[r²SCAN] 4H-CSi (P63mc, hexagonal), (10-10) surface plane, 5.3 Å film, hydrogen-capped: VBM depth below vacuum = 5.30 eV
[PBEsol] matlockite (ClFPb), (100) surface plane, 10.2 Å film: VBM depth below vacuum = 6.38 eV
[MS2] α-quartz O2Si, (0001) surface plane, 9.1 Å film: VBM depth below vacuum = 8.55 eV [experimental value: O2Si (amorphous): ionisation energy = 9.4 eV]
[PBEsol] TeO2 (P43212), (001) surface, 9.3 Å film: VBM depth below vacuum = 5.30 eV
[HSE06@PBE] vacancy-ordered double perovskite Br6Cs2Sn (Fm-3m, cubic), (111) surface plane, 6.2 Å film: VBM depth below vacuum = 7.11 eV
[PBE] CuPt-ordered AsIn2P, (11-20) surface plane, 8.5 Å film: VBM depth below vacuum = 5.00 eV
[r2SCAN+D3(BJ)] BiO2Rb (C2/c, monoclinic), (001) surface plane, 5.0 Å film: VBM depth below vacuum = 4.51 eV
[optB88-vdW] Ga2SSe (P3m1, trigonal), 2D sheet, 3 layers (remark: doubtful): VBM depth below vacuum = 5.72 eV